- cubic Xe(110) on top of orthorhombic ScAlN2(110) [wurtzite (10-10)]: r2SCAN+rVV10 with HSE06 band edges valence-band edge of the film above that of the substrate -3.17 eV, conduction-band edge of the film above that of the substrate -0.408 eV
- cubic SrF2(111) on top of cubic SrO(100): r2SCAN+rVV10 with HSE06 band edges valence-band edge of the film above that of the substrate -3.92 eV, conduction-band edge of the film above that of the substrate 0.374 eV
- Fm-3m RbI(110) on P42/mnm TiO2(110), fit 2: r2SCAN+rVV10 with HSE06 band edges valence-band edge of the film above that of the substrate 1.07 eV, conduction-band edge of the film above that of the substrate 2.30 eV
- cubic BP(110) on top of cubic HfO2(110), coincidence cell 3: r2SCAN+rVV10 with HSE06 band edges valence-band edge of the film above that of the substrate 3.53 eV, conduction-band edge of the film above that of the substrate 0.0439 eV
- monoclinic Sr2B2O5(101) on top of trigonal BaSb2O6(10-11): r2SCAN+rVV10 with HSE06 band edges valence-band edge of the film above that of the substrate 1.09 eV, conduction-band edge of the film above that of the substrate 2.39 eV
- cubic SrS(100) on top of B1 MgO(100), coincidence cell 2: r2SCAN+rVV10 with HSE06 band edges valence-band edge of the film above that of the substrate 1.28 eV, conduction-band edge of the film above that of the substrate -2.00 eV
- tetragonal InGaSb2(100) [zincblende (110)] on top of cubic La2O3(110): r2SCAN+rVV10 with HSE06 band edges valence-band edge of the film above that of the substrate 2.40 eV, conduction-band edge of the film above that of the substrate -2.40 eV
- cubic AlP(110) on top of cubic pyrochlore Ca2Ta2O7(110): r2SCAN+rVV10 with HSE06 band edges valence-band edge of the film above that of the substrate 1.58 eV, conduction-band edge of the film above that of the substrate 0.136 eV
- monoclinic Ta2O5(111) on top of orthorhombic Ag2BaSnS4(001): r2SCAN+rVV10 with HSE06 band edges valence-band edge of the film above that of the substrate -3.07 eV, conduction-band edge of the film above that of the substrate 0.301 eV
- F-43m AlAs(110) on P42/mnm SnO2(110), fit 2: r2SCAN+rVV10 with HSE06 band edges valence-band edge of the film above that of the substrate 2.46 eV, conduction-band edge of the film above that of the substrate 1.58 eV
- orthorhombic LaAsTe(001) on top of trigonal La2O2Se(01-11): r2SCAN+rVV10 with HSE06 band edges valence-band edge of the film above that of the substrate 1.42 eV, conduction-band edge of the film above that of the substrate -1.38 eV
- antifluorite K2S(111) on top of hexagonal MoSe2(0001): r2SCAN+rVV10 with HSE06 band edges valence-band edge of the film above that of the substrate 0.611 eV, conduction-band edge of the film above that of the substrate 2.57 eV
- cubic RbBr(100) on top of cubic GaAs(100), coincidence cell 2: r2SCAN+rVV10 with HSE06 band edges valence-band edge of the film above that of the substrate -2.88 eV, conduction-band edge of the film above that of the substrate 1.18 eV
- anti-K2NiF4-type Ca4Bi2O(001) on top of cubic Ca3SnO(100): r2SCAN+rVV10 with HSE06 band edges valence-band edge of the film above that of the substrate -1.66 eV, conduction-band edge of the film above that of the substrate -0.979 eV
- t-HfO2(001) on top of cubic C(100), coincidence cell 4: r2SCAN+rVV10 with HSE06 band edges valence-band edge of the film above that of the substrate -3.22 eV, conduction-band edge of the film above that of the substrate -2.22 eV [experiment: C on HfO2: Schottky barrier for electrons 2.05 eV (graphene contact); the interface of C with HfO2: valence band offset 2.6 eV (C's edge is the higher, 120 C ALD film on H-terminated diamond)]
- trigonal BaMg2P2(0001) on top of trigonal AgScSe2(10-10): r2SCAN+rVV10 with HSE06 band edges valence-band edge of the film above that of the substrate -0.349 eV, conduction-band edge of the film above that of the substrate 0.0567 eV
- orthorhombic AlInN2(010) [wurtzite (10-10)] on top of tetragonal Sr2ZnN2(110): r2SCAN+rVV10 with HSE06 band edges valence-band edge of the film above that of the substrate -0.0386 eV, conduction-band edge of the film above that of the substrate 0.856 eV
- cubic SrTiO3(100) on top of trigonal La2O3(0001): r2SCAN+rVV10 with HSE06 band edges valence-band edge of the film above that of the substrate -0.280 eV, conduction-band edge of the film above that of the substrate -2.22 eV
- P-3m1 Ag2BaS2(10-11) on P-3m1 Mg3Sb2(10-11): r2SCAN+rVV10 with HSE06 band edges valence-band edge of the film above that of the substrate -1.74 eV, conduction-band edge of the film above that of the substrate -0.272 eV
- monoclinic Ta2O5(100) on top of orthorhombic Ca2Ga2O5(010): r2SCAN+rVV10 with HSE06 band edges valence-band edge of the film above that of the substrate -0.322 eV, conduction-band edge of the film above that of the substrate 0.360 eV
- tetragonal Bi2OS2(001) on top of cubic CaS(100), coincidence cell 2: r2SCAN+rVV10 with HSE06 band edges valence-band edge of the film above that of the substrate 0.177 eV, conduction-band edge of the film above that of the substrate -2.28 eV
- orthorhombic Ba3P4(100) on top of trigonal Te(10-10): r2SCAN+rVV10 with HSE06 band edges valence-band edge of the film above that of the substrate -0.219 eV, conduction-band edge of the film above that of the substrate 0.439 eV
- tetragonal AgInSe2(101) on top of rhombohedral Sb2Te3(0001): r2SCAN+rVV10 with HSE06 band edges valence-band edge of the film above that of the substrate -0.775 eV, conduction-band edge of the film above that of the substrate -0.104 eV
- monoclinic ZrSe3(001) on top of cubic SrTiO3(110): r2SCAN+rVV10 with HSE06 band edges valence-band edge of the film above that of the substrate 1.13 eV, conduction-band edge of the film above that of the substrate -1.26 eV